transition-state theory on optB88-vdW//r2SCAN+rVV10 predicts that the reaction Ta(NtBu)(NMe2)3 → Ta(NtBu)(NMe2)2* + NMe2* (Ta(NtBu)(NMe2)3 = (tert-butylimido)tris(dimethylamido)tantalum) at a full inhibitor layer of butanethiol (bound by BuSH → C4H9S* + ½ H2; 6.1 per nm²), less one molecule per cell, on clean W(110) surface (A = 1.48 nm², P = 10 Pa) (remark: not checked against measurements; from a constrained structure, not a true saddle; the final products' energy is unknown; the reference layer relaxed to a lower form; with estimated vibrations) has a log10 of net reaction events per site per second at 150 °C, disregarding competing reactions of -67.6, a log10 of net reaction events per site per second at 250 °C, disregarding competing reactions of -56.0 and a log10 of net reaction events per site per second at 350 °C, disregarding competing reactions of -48.1. RPBE//r2SCAN+rVV10 predicts that the reaction C2H5S* + H2O → C2H6S + OH* at a full inhibitor layer of diethyl sulfide (bound by Et2S → C2H5S* + C2H5*; 2.5 per nm²) on clean Ru(0001) surface (A = 1.57 nm² per cell) (remark: r2SCAN+rVV10 missed its lab check on layers' densities and losses; the reference surface relaxed to a lower form) has a reaction barrier from the adsorbed state of 0.97 eV, an apparent activation energy relative to the separated reactants of 1.36 eV, a ΔEr for forming the adsorbed products from the non-interacting reactants of 1.33 eV, an E(separated products) − E(separated reactants) of 1.38 eV and a desorption energy E_des of the gas-phase product of 0.05 eV. transition-state theory on r2SCAN+rVV10 predicts that the reaction WF6 → WF5* + F* at a full inhibitor layer of (dimethylamino)trimethylsilane (bound by SiMe3(NMe2) + H* → SiC3H9* + C2H7N; 2.7 per nm²) on a-Al2O3 with an OH site density of 7.2 sites/nm² (A = 1.11 nm², P = 10 Pa) (remark: not checked against measurements; one patch of a glass that a learned potential made; the slab has a lower form; with estimated vibrations) has a log10(ν / s⁻¹) of the reaction out of the adsorbed state at 400 °C of 10.7 and a log10 of the surface reaction rate constant relative to the adsorbed state, k in s⁻¹, T = 400 °C of 1.5. transition-state theory on optB88-vdW//r2SCAN+rVV10 predicts that the reaction Hf(NMe2)4 → HfC8H24N4(H)* (in which the surface's O-H bond parts, with what it took from the surface in brackets; Hf(NMe2)4 = tetrakis(dimethylamido)hafnium) at a full inhibitor layer of 1-hexyne (bound by BuCCH + OH* → C6H9* + H2O; 5.0 per nm²) on a-HfO2 with an OH site density of 6.7 sites/nm² (A = 1.19 nm², P = 10 Pa) (remark: not checked against measurements; a higher saddle may lie on the way; a product has no bond to the surface, and might desorb; an unconfirmed saddle; one patch of a glass that a learned potential made; the inhibitors move aside, over an unknown barrier; the product can fall back, so it assumes a further step that takes 1 s; with estimated vibrations) has a log10 of net reaction events per site per second at 150 °C, disregarding competing reactions of -41.6, a log10 of net reaction events per site per second at 250 °C, disregarding competing reactions of -37.7 and a log10 of net reaction events per site per second at 350 °C, disregarding competing reactions of -35.0. transition-state theory on optB88-vdW//r2SCAN+rVV10 gives bis(ethylcyclopentadienyl)ruthenium adsorbed on a full inhibitor layer of thiophene (bound by thiophene → C4H3S* + ½ H2; 4.7 per nm²) on clean Cu(111) surface (A = 1.48 nm², P = 10 Pa) (remark: not checked against measurements; with estimated vibrations) a log10 of the equilibrium site occupancy (fraction of sites) by the intact molecule at 250 °C, neglecting reactions of -6.4. optB88-vdW//r2SCAN+rVV10 predicts that the reaction MoO2Cl2 → MoO2Cl2* (between the inhibitors) at a full inhibitor layer of butanethiol (bound by BuSH → C4H9S* + ½ H2; 5.9 per nm²), less one molecule per cell, on clean Mo(110) surface (A = 1.54 nm² per cell) (remark: not checked against measurements; the top may be a constrained point on the way into the layer) has an apparent activation energy relative to the separated reactants of -0.64 eV. transition-state theory on r2SCAN+rVV10 gives bis(ethylcyclopentadienyl)ruthenium adsorbed on a full inhibitor layer of phenylphosphonic acid (bound by PhPO3H2 + OH* → PC6H6O3* + H2O; 3.4 per nm²), less one molecule per cell, on a-SiO2 with an OH site density of 4.1 sites/nm² (A = 1.45 nm², P = 10 Pa) (remark: not checked against measurements; one patch of a glass that a learned potential made; the slab has a lower form; with estimated vibrations) a log10 of the equilibrium site occupancy (fraction of sites) by the intact molecule at 250 °C, neglecting reactions of -8.2. r2SCAN+rVV10 predicts that H2 adsorbed on Cu2O(100) with 5.6 bridging OH per nm² (a model of copper's native oxide), carrying the product of O-H* + Mo(NMe2)4 → O-Mo(NMe2)3* + HNMe2 (A = 1.43 nm² per cell) has a change in the cell's dipole moment on adsorption (positive if its positive end points outward) of -0.04 e Å, a shift in the adsorption energy due to zero-point vibrations of 0.06 eV and an entropy change upon adsorption within the harmonic approximation, T = 250 °C, p = 1 bar of -79 J/(mol K). optB88-vdW//r2SCAN+rVV10 predicts that the reaction O-H* + MoCl5 → O-MoCl4* + HCl at a full inhibitor layer of trimethoxy(propyl)silane (bound by Si(nPr)(OMe)3 + H* → SiC5H13O2* + CH4O; 2.0 per nm²), less one molecule per cell, on amorphous WO3 with 4.1 OH per nm² (a model of tungsten's native oxide) (1.46 nm² cell) (remark: not checked against measurements; from a constrained structure, not a true saddle; one patch of a glass that a learned potential made) has an apparent activation energy relative to the separated reactants of -0.18 eV, a reaction barrier from the adsorbed state of 0.92 eV and a change in transition-state energy on inhibition, inhibited minus uninhibited, most favourable site on each surface of 0.20 eV. transition-state theory on rev-vdW-DF2//r2SCAN+rVV10 predicts that the reaction Hf(NMe2)4 → C8H23HfN4* + H* (by C-H scission, on the surface's metal atoms; Hf(NMe2)4 = tetrakis(dimethylamido)hafnium) at a full inhibitor layer of (dimethylamino)trimethylsilane (bound by SiMe3(NMe2) → SiC5H14N* + ½ H2; 1.9 per nm²), less one molecule per cell, on uncovered cubic TaN(100) in a distorted form (A = 1.54 nm², P = 10 Pa) (remark: not checked against measurements; its electronic state is in doubt; the ideal slab's distortion is peculiar to this cell; with estimated vibrations) has an Ea(from adsorbed state, 250 °C) in the Arrhenius rate law of 1.20 eV, a log10 of the surface reaction rate constant relative to the adsorbed state, k in s⁻¹, T = 250 °C of 1.5 and a log10 of the probability of reaction per gas-surface collision at 250 °C of -14.0. transition-state theory on r2SCAN+rVV10 predicts that tricarbonyl(cycloheptatriene)molybdenum adsorbed on a full inhibitor layer of acetylacetone (enol) (bound by Hacac → C5H7O2* + ½ H2; 3.4 per nm²), less one molecule per cell, on clean (100) surface of TiN (A = 1.78 nm² per cell) (remark: not checked against measurements; with estimated vibrations) has an Arrhenius Ea for molecular desorption at 250 °C of 0.85 eV, a log₁₀ of the Arrhenius prefactor for desorption of the intact molecule, in s⁻¹, at 250 °C of 20.2, a log10 of the rate coefficient for molecular desorption in s⁻¹ at 150 °C of 10.1 and a log10 of the rate coefficient for molecular desorption in s⁻¹ at 250 °C of 12.0. transition-state theory on r2SCAN+rVV10 gives the reaction [C6H5O]* + MoCl5 → Cl* + [C6H5O]MoCl4 at a full inhibitor layer of phenol (bound by phenol → C6H5O* + H*; 1.7 per nm²) on amorphous Si3N4 film surface with NH2 and NH site densities of 4.3 and 4.3 nm⁻², respectively (A = 1.16 nm², P = 10 Pa) (remark: not checked against measurements; from a constrained structure, not a true saddle; its edge-sharing tetrahedra may be unusually reactive; one patch of a glass that a learned potential made; the slab has a lower form; with estimated vibrations) a log10 of net reaction events per site per second at 250 °C, disregarding competing reactions of -7.0, a log10 of net reaction events per site per second at 400 °C, disregarding competing reactions of -5.7 and a log10 of net reaction events per site per second at 550 °C, disregarding competing reactions of -5.0. transition-state theory on rev-vdW-DF2//r2SCAN+rVV10 predicts that the reaction C4H7O* → C3H7* + CO* at a full inhibitor layer of butanal (bound by butanal → C4H7O* + ½ H2; 5.4 per nm²) on bare Pt(111) (1.67 nm² cell) (remark: r2SCAN+rVV10 missed its lab check on layers' densities and losses; other bonds change too; the loss may only thin the layer; the product can fall back, so it assumes a further step that takes 1 s; the products may lie far above their lowest places; the reference surface relaxed to a lower form; with estimated vibrations) has a log10 of net reaction events per site per second at 150 °C, disregarding competing reactions of -5.9, a log10 of net reaction events per site per second at 250 °C, disregarding competing reactions of -2.2, a log10 of net reaction events per site per second at 350 °C, disregarding competing reactions of -0.4 and a log10 of net reaction events per site per second at 450 °C, disregarding competing reactions of -0.2. RPBE//r2SCAN+rVV10 gives the reaction C4H10O3P* → C4H10O2P* + O* at a full inhibitor layer of butylphosphonic acid (bound by BuPO3H2 → PC4H10O3* + ½ H2; 5.4 per nm²) on bare Co(0001) (1.47 nm² cell) (remark: r2SCAN+rVV10 missed its lab check on layers' densities and losses) an Ea of 1.85 eV. rev-vdW-DF2//r2SCAN+rVV10 gives H2 adsorbed on Si(100)-(2×1), with one H on each dimer atom, carrying the product of Ru(PhEt)(Et-chd) → Ru(PhEt)* + Et-chd (A = 1.18 nm² per cell) (remark: not checked against measurements; the precursor's own reaction is doubtful) a molecular ΔE_ads (negative for binding) of -0.09 eV. rev-vdW-DF2//r2SCAN+rVV10 predicts that the reaction MoO2Cl2 → MoO2Cl* + Cl* at a full inhibitor layer of (dimethylamino)trimethylsilane (bound by SiMe3(NMe2) → SiC5H14N* + ½ H2; 1.9 per nm²) on clean Ir(111) surface (A = 1.59 nm² per cell) (remark: not checked against measurements; the inhibitors move aside, over an unknown barrier) has a ΔEr for forming the adsorbed products from the non-interacting reactants of -1.09 eV.